Calculated properties

Ba6Au2Al (space group Fmmm, no. 69), neutral vacancy on the Ba sublattice (VBa) (9-fold site), relative to the pure elements, supercell of 27 atoms
functional: HSE06
remark: doubtful: it includes the strain energy of another functional's geometry
formation enthalpy: 0.9 eV

In3GaSe2S2 (space group Cm, no. 8), neutral vacancy on the In sublattice (VIn) (next to 1 Ga, 1 S and 2 Se), relative to the pure elements, supercell of 24 atoms
functional: SevenNet-l3i5+D3(BJ) (machine-learned potential)
formation enthalpy: 2.2 eV

Cd5S3Se2 (space group Immm), neutral S vacancy (site 1 of 2), 30-atom cell, from the pure elements
functional: LDA
remark: doubtful: it includes the strain energy of another functional's geometry
formation enthalpy: 2.3 eV

CaRh3Sn2 (space group P6mm, no. 183), neutral Sn antisite on the Rh site (SnRh), relative to the pure elements, supercell of 36 atoms
functional: HSE06
remark: doubtful: it includes the strain energy of another functional's geometry
formation enthalpy: 1.2 eV